First-principles data

crystal; space group; case; functional; remark; result
amorphous Ga-Zn-O with Ga:Zn = 2:1; -; "O atom (bonded to 2 Ga and 1 Zn; 3.24 Å from the defect) at an O vacancy (charge +2; the missing O was bonded to 2 Ga and 1 Zn; nearest metals Ga at 1.9 Å, Ga at 2.2 Å, Zn at 2.5 Å, Ga at 3.4 Å and Ga at 3.5 Å)"; LAK on r²SCAN geometries; "such values missed their lab check; a learned potential made the glass"; quadrupole coupling C_Q of ¹⁷O 4.76 MHz
V_O + F near the interface of o-Hf₀.₅Zr₀.₅O₂(100) on amorphous SiO₂; -; at a depth of 1.9 Å in amorphous SiO₂ from interface 1; HSE06; "one site in one model; not checked against measurements"; "passivation reaction energy (negative if exothermic) exchanging atoms with F2 molecules (Fermi level at mid-gap of orthorhombic Hf0.5Zr0.5O2) -3.89 eV; passivation reaction energy (negative if exothermic) from HF, releasing 1/2 H2 (Fermi level at mid-gap of orthorhombic Hf0.5Zr0.5O2) -0.98 eV"
Ru(tmm)(CO)₂* → Ru(CO)₂* + tmm* on the Ru(0001) surface; -; tmm: trimethylenemethane; harmonic transition-state theory on RPBE//rev-vdW-DF2; "a ligand is bound by another atom than usual; the saddle has no imaginary mode on a rigid slab"; log10 of the backward rate constant in s⁻¹ (300 °C, per site at unit coverages) 5.1
IrAl; Pm3̄m; randomly placed Si atoms on Al sites, 6% of Al sites, equivalent to 2.8 per 100 total lattice sites; PBEsol; -; "shortest distance from Si to the nearest Si 3.06 Å; shortest distance from Si to the nearest Al 2.98 Å; shortest distance from Si to the nearest Ir 2.51 Å; shortest distance from Al to the nearest Al 2.94 Å; shortest distance from Al to the nearest Ir 2.55 Å; shortest distance from Ir to the nearest Ir 2.88 Å"
α-cristobalite SiO₂(101) surface with 4.9 single silanols/nm²; -; etch step (*CH2)SiF(CH3)2 + HF(g) → *CH3 + SiF2(CH3)2(g) (HF breaking the last Si-C back bond), simulation box with 1.63 nm² in-plane area; r²SCAN+rVV10; -; length of the new C-H bond in the product 1.09 Å
amorphous Ga-Zn-O with Ga:Zn = 1:1; -; "Zn atom (bonded to 4 O; 3.62 Å from the defect) at an O vacancy holding one H (charge +1; as H on metal; the missing O was bonded to 2 Ga and 1 Zn; nearest metals Zn at 1.9 Å, Ga at 2.0 Å, Ga at 3.1 Å, Zn at 3.3 Å and Zn at 3.5 Å)"; HSE06 on r²SCAN geometries; "such values missed their lab check; a learned potential made the glass"; quadrupole coupling C_Q of ⁶⁷Zn -15.0 MHz
perovskite BaTiO₃:In,Nb (1 In_Ti + 1 Nb_Ti per 8 f.u.); -; energetically most favorable arrangement found, stress-free monoclinic cell (Cm); r²SCAN+rVV10; not checked against measurements; "effective coordination number of Ti 4.9; largest displacement of Ti from its ideal site 0.21 Å; mean bond length of Nb 1.984 Å; shortest bond of Nb 1.930 Å; effective coordination number of Nb 5.8; largest displacement of Nb from its ideal site 0.09 Å"
the transition state of the gas-phase oxidative addition CoCl2 + CH3OH → CoH(CH3O)Cl2; -; doublet path; ωB97X-D3(BJ); -; "O-H distance (breaking bond) 1.62 Å; O-H Mayer bond order (breaking bond) 0.23; Co-O distance (forming bond) 1.74 Å; Co-O Mayer bond order (forming bond) 0.86; Co-H distance (forming bond) 1.44 Å; Co-H Mayer bond order (forming bond) 0.68"
NbC; Fm-3m; Ga migration by the vacancy mechanism, on C's site, paired with a vacancy of C; r²SCAN; this method missed its lab check; activation energy of diffusion at a fixed vacancy concentration 2.72 eV
an O vacancy near the interface of SiO2 on 4H-SiC(1-100); -; 1.3 Å into the amorphous SiO2 from interface 1, at a site bonded to 2 Si, Fermi level at the VBM of 4H-SiC, against O2 molecules; HISS; "one site in one model; not converged with the cell's size; not checked against measurements"; formation energy (charge +1) 6.09 eV
non-crystalline In–Ga–Zn oxide with [In]:[Ga]:[Zn] = 3:1:1; -; "12 O atoms (those within 4 Å of the defect) at an O vacancy holding one H (charge +1; as H on metal; the missing O was bonded to 2 In, 1 Ga and 1 Zn; nearest metals Ga at 1.8 Å, Zn at 2.3 Å, In at 2.6 Å, In at 2.9 Å and In at 3.1 Å)"; r²SCAN; "not checked against measurements; a learned potential made the glass; without the cell's charged background, about 0.2 eV higher per unit of positive charge"; mean initial-state O 1s binding-energy shift (relative to the same atoms without the defect) 0.18 eV
amorphous In-Zn-O with In:Zn = 1:2; -; Zn atom (bonded to 5 O at 1.89 to 2.25 Å), quenched structure 4, no defects; HSE06 on r²SCAN geometries; "such values missed their lab check; a learned potential made the glass"; quadrupole coupling C_Q of ⁶⁷Zn -33.0 MHz
SnO₂ in non-crystalline form; -; one He atom, at one cell's bottleneck, in a ring of 5 Sn and 5 O atoms, centred 1.44 Å from the nearest atom of the undisturbed glass, closest contact He to O 1.98 Å; r²SCAN on r²SCAN+rVV10 geometries; "not checked against measurements; a learned potential made the glass"; "barrier to permeation (highest point of the easiest path through the glass, relative to the free gas) 1.75 eV; barrier to diffusion (highest point of the easiest path through the glass, relative to the lowest site) 1.71 eV"
clean MgO(100) slab; -; ligand transfer O* + SiF4 → O-SiF3* + F*, which hands F to a top Mg atom (originally bonded to 5 O), periodic surface cell, 1.41 nm² in area; HSE06-D3(BJ)//r²SCAN+rVV10; not checked against measurements; adsorption energy before reaction (negative if bound) -2.00 eV
corundum (Al₂O₃); -; Oᵢ–Cl_O center, charge 0, spin 1/2, about C1 symmetry, nucleus: O with 4 Al at 1.82 to 2.02 Å, 3.95 Å from the atom with the most spin; r²SCAN on HSE06 geometries; "this charge is never the stable one; in a test radical the isotropic part was over 25% off the all-electron value"; "isotropic ¹⁷O hyperfine coupling a -30.0 MHz; axial ¹⁷O hyperfine coupling b (A∥ = a + 2b) -7.05 MHz"
am-InGaZnO₄; -; "Ga atom (neighbours O at 1.83, 1.86 and 1.88 Å; H at 1.56 Å; nearest metal Ga at 2.93 Å; 1.56 Å from the defect) at an O vacancy holding one H (charge -1; as H on metal; the missing O was bonded to 1 In, 2 Ga and 1 Zn; nearest metals Ga at 1.5 Å, Zn at 1.7 Å, In at 2.4 Å, Ga at 2.5 Å and Ga at 2.9 Å)"; r²SCAN ΔSCF; "not checked against measurements; a learned potential made the glass; it may ionize in a larger cell; metals trap two of the electrons, and in HSE06 such forms are almost never as stable as charge +1; without the cell's charged background, about 0.2 eV higher per unit of positive charge"; core-level Ga 2p binding-energy shift (relative to its element's mean in the defect-free film) -0.63 eV
diamond cubic Si; Fd-3m; Pt on Si's site next to S on Si's site, in its lowest form at each charge; DD-r²SCAN; -; "relaxation volume (charge +2, Fermi level at the valence band top) -3.5 Å³; relaxation volume (charge +2, Fermi level at the conduction band bottom) -8.9 Å³; slope of the formation energy with tensile biaxial strain in the (001) plane (charge +2, Fermi level at the valence band top) 27 meV/%; slope of the formation energy with tensile strain under uniaxial stress along [110] (charge +2, Fermi level at the valence band top, minimum over orientations) -52 meV/%; slope of the formation energy with tensile strain under uniaxial stress along [110] (charge +2, Fermi level at the valence band top, maximum over orientations) 78 meV/%"
zinc-blende GaAs; -; Va_As–Se_As center, spin state with total moment 0 μB for defect charge 0 and 1 μB for defect charge -1; DD-r²SCAN; "one charge is never the lowest (negative U); the same atoms are lower as another defect; it has rearranged away from the named sites"; "transition level above valence band (0/-1) 0.67 eV; transition level below conduction band (0/-1) 0.68 eV"
wurtzite AlN; P6₃mc; Si_Al–Ge_Al center, charge state 0; r²SCAN; -; "Bader charge of Al (mean over 2 atoms 3.4 Å from the defect's centre) 2.41 e; Bader charge of Al (one atom 3.5 Å from the defect's centre) 2.43 e; Bader charge of N (mean over 2 atoms 4.0 Å from the defect's centre) -2.40 e; Bader charge of Al (mean over 4 atoms 4.1 Å from the defect's centre) 2.41 e; Bader charge of Al (mean over 2 atoms 4.4 Å from the defect's centre) 2.42 e"
Zr at the Σ5 (310)[001] symmetric tilt grain boundary in fcc Rh; -; substituting on the most compressed Rh site, one solute atom per 0.91 nm²; r²SCAN; this method missed its lab check; segregation energy from a substitutional site in bulk Rh (negative if bound) -0.25 eV
non-crystalline In–Ga–Zn oxide with [In]:[Ga]:[Zn] = 2:1:3; -; "In atom (bonded to 6 O; 3.64 Å from the defect) at interstitial H (charge +1; as a hydroxyl; nearest metals In at 2.6 Å, Ga at 2.6 Å, In at 2.7 Å, In at 3.1 Å and In at 3.2 Å)"; HSE06 on r²SCAN geometries; "such values missed their lab check, which had only other elements; a learned potential made the glass; includes a lasting rearrangement of the glass"; quadrupole coupling C_Q of ¹¹⁵In 230 MHz
gas-phase addition Mo((CH3)3CN)2Cl2 + Si2H6 → Mo(SiH3NC(CH3)3)((CH3)3CN)(SiH3)Cl2; -; -; ωB97X-D3(BJ); -; "Si-Si distance (broken bond, in the product) 4.00 Å; Si-Si Mayer bond order (broken bond, in the product) 0.00; Mo-Si distance (new bond in the product) 2.52 Å; Mo-Si Mayer bond order (new bond in the product) 0.92; Si-N distance (new bond in the product) 1.76 Å; Si-N Mayer bond order (new bond in the product) 0.91"
bare C54-TiSi2(001); -; "W atom (in C6O5W; bonded to 6 C) of reacted W(CO)6 (split into C6O5W (on Si and Ti) and O (on Si and Ti)), coverage 0.64 per nm²"; PBEsol ΔSCF on r²SCAN+rVV10 geometries; "its lab check passed, but had no case like this; the thin slab distorts; the surface is metastable, as it has a lower form; its calibration, in a metal, may not carry over; other products may be lower; less sure for a transition metal in a compound"; core-level W 4f7/2 binding energy (from the Fermi level, calibrated to one measured line) 31.65 eV
clean m-WO₃(001); -; "etch step *W + *OH + HCl(g) → *W-Cl + H2O(g) (HCl turning OH into H2O; once the site has reacted with 1 HCl), periodic surface cell, 1.08 nm² in area"; r²SCAN+rVV10; "not checked against measurements; other bonds change too"; reaction energy (from the separated reactants to the separated products, at the best site found) 0.28 eV
rearranged surface-fluorinated m-HfO₂(1̄11) slab bearing F, with HF adsorbed at an areal density of 3.1 nm⁻²; -; reaction HF(g) → HF(surface, split or whole), periodic surface cell, 1.31 nm² in area; r²SCAN+rVV10; "not checked against measurements; a rebuilt layer, which a real surface needn't reach"; "mean reaction energy (from zero up to this coverage) -1.38 eV; mean reaction energy (from 1.5 per nm² up to this coverage) -1.40 eV"
amorphous Al2O3 between TaN(001) electrodes with 4.8 more O per nm²; -; "Al atom (bonded to 5 O at 1.93 to 2.13 Å and 1 C at 1.94 Å; bonded to the added C; 4.0 Å into the amorphous Al2O3 from the electrode's outer plane) at C on O's site (2.1 Å into the amorphous Al2O3 from the electrode's outer plane) in a stack"; LAK ΔSCF on r²SCAN geometries; "atoms' shifts narrowly missed their lab check; one small model of the interface; the stack has a lower, rebuilt form; the shift's zero is unsure by a few tenths of an eV; the frozen core made Al's shifts 12% off in test molecules"; core-level Al 2p binding-energy shift (relative to the mean line 3 to 5.5 Å from the metal in the amorphous Al2O3 without the defect) -0.88 eV
bare (010) surface of β-Ga₂O₃; -; ligand transfer O* + TiF4 → O-TiF3* + F*, which hands F to a top Ga atom (originally bonded to 3 O), periodic surface cell, 1.37 nm² in area; r²SCAN+rVV10; "not checked against measurements; the surface is metastable, as it has a lower form"; "adsorption energy before reaction (negative if bound) -3.16 eV; reaction energy (from the separated reactants to the product) -3.19 eV"
InAlP₂; P4̄m2; Si_In defect; r²SCAN; -; Bader charge of the Si atom (defect charge +1) 1.96 e
Ta₂O₅ in non-crystalline form; -; one Kr atom, at one cell's bottleneck, in a ring of 6 Ta and 6 O atoms, centred 1.66 Å from the nearest atom of the undisturbed glass, closest contact Kr to O 2.50 Å; transition-state theory on r²SCAN+rVV10; "not checked against measurements; a learned potential made the glass; bonds of the glass change; one of the path's saddles is unconfirmed, so the barrier may be too low; uncertain by an order of magnitude or more; a real film may be far more permeable"; "log10 of the permeability in mol/(m s Pa) (that cell's, dilute gas, 25 °C) -93.3; log10 of the permeability in mol/(m s Pa) (that cell's, dilute gas, 200 °C) -64.1; log10 of the permeability in mol/(m s Pa) (that cell's, dilute gas, 400 °C) -49.3"
zircon-type HfSiO₄; -; Si_Hf–Si_Hf center, charge +3, spin 3/2, about C1 symmetry, nucleus: Si with 4 O at 1.60 to 1.71 Å, part of the defect, 7.06 Å from the atom with the most spin; PBEsol on HSE06 geometries; the isotropic part lacks core polarization; "isotropic ²⁹Si hyperfine coupling a 0.06 MHz; axial ²⁹Si hyperfine coupling b (A∥ = a + 2b) -0.07 MHz"
[Ti(NH₃)(OH)₄(H₂O)] in water; -; distorted octahedron, spin multiplicity 1; B3LYP-D4/C-PCM with no outer waters; -; highest harmonic wavenumber 3844 cm-1
Ta₂Si; I4/mcm; free-standing 0.64 nm diameter [001] nanowire, 10 atoms/cell, cell formula Ta₆Si₄, 300 K, I ∥ wire axis; PBEsol on rescaled r²SCAN geometries; "not checked against measurements; functionals differ widely on its moments; gapped, so only thermal carriers conduct and the value is very unsure"; "ballistic conductance 0.342 G₀; ballistic conductance per cross-sectional area 0.0844 ×10¹⁵ S/m²; ratio to the bulk's ballistic conductance per area 0.168; ratio to the bulk's conductivity (at the same constant relaxation time) 0.0588; share of the ballistic conductance in the better-conducting spin channel 50 %"